r²SCAN+D3(BJ) run on 1T-PdSe2 (P-3m1), started as octahedral (1T) finished: density = 7.409 g/cm³, mean distance to the nearest neighbour = 2.521 Å, lattice constant a = 3.746 Å, lattice constant c = 4.875 Å, shortest distance from Pd to another atom = 2.521 Å [lab value: PdSe2 (distorted pyrite-type orthorhombic, Pbca): density 6.77 g/cm³]
r²SCAN run on orthorhombic PbSnHgSe₃ (#44) finished: density = 7.879 g/cm³, mean distance to the nearest neighbour = 2.901 Å, lattice constant a = 4.222 Å, lattice constant b = 6.055 Å, lattice constant c = 12.59 Å, mean distance from the Hg site to its 6 nearest neighbours = 2.946 Å
r²SCAN run on GaBP2 (P-4m2) finished: density = 3.780 g/cm³, mean distance to the nearest neighbour = 2.113 Å, lattice constant a = 3.489 Å, lattice constant c = 5.142 Å, mean distance from the P site to its 4 nearest neighbours = 2.173 Å
r²SCAN run on tetragonal ordered Cr₂In₀.₅Ga₀.₅ (#129) (remark: doubtful: the cells may be in different spin or electronic states, so their differences needn't come from the stated change) finished: density = 7.687 g/cm³, mean distance to the nearest neighbour = 2.558 Å, lattice constant a = 3.074 Å, lattice constant c = 17.95 Å, mean distance from the In site to its 14 nearest neighbours = 2.917 Å
GGA-PBEsol run on Mo3Ta5 (P4/mmm) finished: density = 14.92 g/cm³, mean distance to the nearest neighbour = 2.749 Å, lattice constant a = 3.208 Å, lattice constant c = 12.90 Å, mean distance from the Ta site to its first shell of neighbours = 2.954 Å
r²SCAN run on tetragonal Nb₂Co₃Al₃ (#99) finished: density = 6.756 g/cm³, mean distance to the nearest neighbour = 2.557 Å, lattice constant a = 3.814 Å, lattice constant c = 7.494 Å, mean distance from the Nb site to its 12 nearest neighbours = 2.688 Å
r²SCAN run on Tl2CdPbS4 (P42/mcm) finished: density = 7.017 g/cm³, mean distance to the nearest neighbour = 2.778 Å, lattice constant a = 7.697 Å, lattice constant c = 6.843 Å
r²SCAN run on tetragonal TiCo₂Ni (#119) (remark: doubtful) finished: density = 7.963 g/cm³, mean distance to the nearest neighbour = 2.535 Å, lattice constant a = 3.643 Å, lattice constant c = 7.053 Å, mean distance from the Ti site to its 12 nearest neighbours = 2.549 Å
HSE run on Na4K2I5Cl (C2/m) finished: density = 3.249 g/cm³, mean distance to the nearest neighbour = 3.173 Å, lattice constant a = 8.061 Å, lattice constant b = 14.05 Å, lattice constant c = 8.047 Å, β of the conventional cell = 109.6 °
rVV10 run on triclinic C₈H₂₁NO₄Se (#2) finished: density = 1.569 g/cm³, mean distance to the nearest neighbour = 1.154 Å, lattice constant a = 8.213 Å, lattice constant b = 8.595 Å, lattice constant c = 9.454 Å, mean distance from the Se site to its 4 nearest neighbours = 1.696 Å
GGA-PBEsol run on tetragonal LuPdSn₂ (#129) finished: density = 10.01 g/cm³, mean distance to the nearest neighbour = 2.893 Å, lattice constant a = 4.361 Å, lattice constant c = 9.047 Å, mean distance from the Lu site to its 12 nearest neighbours = 3.134 Å
r²SCAN+rVV10 run on monoclinic Pb₂H₄O₂SSe (#7) finished: density = 5.515 g/cm³, mean distance to the nearest neighbour = 1.518 Å, lattice constant a = 6.334 Å, lattice constant b = 6.285 Å, lattice constant c = 9.365 Å, β of the conventional cell = 114.9 °
GGA-PBEsol run on tetragonal Hg₂Be₅S₇ (#119) finished: density = 4.718 g/cm³, mean distance to the nearest neighbour = 2.200 Å, lattice constant a = 3.552 Å, lattice constant c = 37.42 Å, mean distance from the Be site to its 4 nearest neighbours = 2.123 Å
r²SCAN run on trigonal NbSi₅CGe₅ (#156) finished: density = 4.239 g/cm³, mean distance to the nearest neighbour = 2.283 Å, lattice constant a = 3.758 Å, lattice constant c = 19.49 Å, mean distance from the Nb site to its 4 nearest neighbours = 2.544 Å
r²SCAN run on LiAgAuTaTe4 (P222) finished: density = 6.295 g/cm³, mean distance to the nearest neighbour = 2.703 Å, lattice constant a = 6.145 Å, lattice constant b = 6.399 Å, lattice constant c = 6.728 Å, mean distance from the Au site to its 4 nearest neighbours = 2.732 Å
r²SCAN run on A15 Nb₃Au, (001) biaxial strain, ε = -3.6% finished: density = 11.69 g/cm³, mean distance to the nearest neighbour = 2.606 Å, shortest distance from Au to its first shell of neighbours = 2.821 Å, longest distance from Au to its first shell of neighbours = 2.946 Å, strain normal to the (001) plane = 2.631 %
GGA-PBEsol run on tetragonal Au₂CdSiS₄ (#121) finished: density = 6.453 g/cm³, mean distance to the nearest neighbour = 2.282 Å, lattice constant a = 5.578 Å, mean distance from the Au site to its 4 nearest neighbours = 2.465 Å
r²SCAN run on hexagonal Ru₉Ir (#187) finished: density = 13.43 g/cm³, mean distance to the nearest neighbour = 2.641 Å, lattice constant a = 2.711 Å, lattice constant c = 21.41 Å, mean distance from the Ir site to its 12 nearest neighbours = 2.705 Å
HSE run on tetragonal Sr₂ZnH₆ (#139) finished: density = 3.846 g/cm³, mean distance to the nearest neighbour = 2.072 Å, lattice constant a = 3.924 Å, lattice constant c = 13.83 Å, mean distance from the H site to its first shell of neighbours = 2.465 Å
r²SCAN run on trigonal YNbN₂ (#156), P3m1 ordering, 12% unlike pairs finished: density = 7.029 g/cm³, mean distance to the nearest neighbour = 2.285 Å, lattice constant a = 3.230 Å, lattice constant c = 21.94 Å
GGA-PBEsol run on orthorhombic Cu₅Al₇ (#38) finished: density = 5.112 g/cm³, mean distance to the nearest neighbour = 2.543 Å, lattice constant a = 3.734 Å, lattice constant b = 5.508 Å, lattice constant c = 16.00 Å, mean distance from the Cu site to its 12 nearest neighbours = 2.661 Å
r²SCAN+rVV10 run on trigonal B₂NSb (#156) finished: density = 4.714 g/cm³, mean distance to the nearest neighbour = 2.054 Å, lattice constant a = 2.734 Å, lattice constant c = 25.69 Å, mean distance from the Sb site to its first shell of neighbours = 2.583 Å
r²SCAN run on rhombohedral ordered In₀.₅Ga₀.₅As (#166) finished: density = 6.631 g/cm³, mean distance to the nearest neighbour = 2.717 Å
r²SCAN run on triclinic CoRh₃Bi₄P₄ (#1) finished: density = 9.553 g/cm³, mean distance to the nearest neighbour = 2.414 Å, lattice constant a = 6.264 Å, lattice constant b = 6.332 Å, lattice constant c = 6.358 Å, mean distance from the Bi site to its 4 nearest neighbours = 2.738 Å